compound & symmetry & method & remark & result \\
\hline
K2Li2TiS4 & P1 & DFT-PBEsol & - & strong optical absorption onset E$_{onset}$ at 10 μm⁻¹ 2.445 eV; reflectivity at 589 nm 20.07 %; refractive index n (λ = 589 nm) 2.581; Im(ñ) at 589 nm 0.304; refractive index n (λ = 193 nm) 1.689; Im(ñ) at 193 nm 1.221 \\
ordered CuAl$_{0.5}$In$_{0.5}$S$_{2}$ & C2 & DFT (r2SCAN) & - & strong optical absorption onset E$_{onset}$ at 10 μm⁻¹ 2.333 eV; reflectivity at 589 nm 25.14 %; refractive index n (λ = 589 nm) 2.996; Im(ñ) at 589 nm 0.198; refractive index n (λ = 193 nm) 2.186; Im(ñ) at 193 nm 1.385 \\
Ba2MgH6 & P-3m1 & DFT-PBEsol & - & strong optical absorption onset E$_{onset}$ at 10 μm⁻¹ 3.457 eV; reflectivity at 589 nm 18.60 %; refractive index n (λ = 589 nm) 2.517; Im(ñ) at 589 nm 0.000; refractive index n (λ = 193 nm) 1.705; Im(ñ) at 193 nm 1.512 \\
Ca4GeTe3S2 & P1 & DFT-PBEsol & - & strong optical absorption onset E$_{onset}$ at 10 μm⁻¹ 2.507 eV; reflectivity at 589 nm 31.08 %; Im(ñ) at 589 nm 0.070; refractive index n (λ = 193 nm) 1.572; Im(ñ) at 193 nm 1.990 \\
La$_{2}$BiSbO$_{8}$ & C2 & DFT (r2SCAN) & - & strong optical absorption onset E$_{onset}$ at 10 μm⁻¹ 2.918 eV; reflectivity at 589 nm 16.84 %; refractive index n (λ = 589 nm) 2.388; Im(ñ) at 589 nm 0.084; refractive index n (λ = 193 nm) 2.346; Im(ñ) at 193 nm 0.758 \\
Ag$_{3}$VS$_{3}$Se & R3m & HSEsol & - & strong optical absorption onset E$_{onset}$ at 10 μm⁻¹ 2.318 eV; reflectivity at 589 nm 24.88 %; refractive index n (λ = 589 nm) 2.985; Im(ñ) at 589 nm 0.118; refractive index n (λ = 193 nm) 1.800; Im(ñ) at 193 nm 0.811 \\
Ca$_{4}$SnTe$_{5}$ & I4/mmm & DFT-PBEsol & doubtful: the k-mesh, or the interpolation on it, may be too coarse & strong optical absorption onset E$_{onset}$ at 10 μm⁻¹ 1.603 eV; reflectivity at 589 nm 11.75 %; refractive index n (λ = 589 nm) 1.797 \\
MgSn$_{2}$O$_{3}$ & C2/m & DFT (r2SCAN) & - & strong optical absorption onset E$_{onset}$ at 10 μm⁻¹ 2.649 eV; reflectivity at 589 nm 19.89 %; refractive index n (λ = 589 nm) 2.610; Im(ñ) at 589 nm 0.001; refractive index n (λ = 193 nm) 1.647; Im(ñ) at 193 nm 1.202 \\
ScSbO$_{4}$ & P2$_{1}$/c & hybrid DFT (HSE06) & - & strong optical absorption onset E$_{onset}$ at 10 μm⁻¹ 5.484 eV; reflectivity at 589 nm 10.54 %; refractive index n (λ = 589 nm) 1.961; Im(ñ) at 589 nm 0.000; refractive index n (λ = 193 nm) 2.462; Im(ñ) at 193 nm 0.452 \\
VS$_{2}$H & R3m & r2SCAN+D3(BJ) & - & strong optical absorption onset E$_{onset}$ at 10 μm⁻¹ 2.216 eV; reflectivity at 589 nm 44.80 %; refractive index n (λ = 589 nm) 5.046; Im(ñ) at 589 nm 0.093; refractive index n (λ = 193 nm) 1.049; Im(ñ) at 193 nm 2.274 \\
ordered FeSi$_{0.5}$Ge$_{3.5}$As$_{1.5}$P$_{2.5}$ & P1 & r2SCAN+rVV10 & - & strong optical absorption onset E$_{onset}$ at 10 μm⁻¹ 1.789 eV; reflectivity at 589 nm 47.56 %; refractive index n (λ = 589 nm) 5.255; Im(ñ) at 589 nm 0.980; refractive index n (λ = 193 nm) 1.433; Im(ñ) at 193 nm 3.021 \\
ordered SrTe$_{0.5}$Se$_{2.5}$ & Cmm2 & B3LYP & - & strong optical absorption onset E$_{onset}$ at 10 μm⁻¹ 2.926 eV; reflectivity at 589 nm 26.73 %; refractive index n (λ = 589 nm) 3.141; Im(ñ) at 589 nm 0.000; refractive index n (λ = 193 nm) 1.968; Im(ñ) at 193 nm 1.645 \\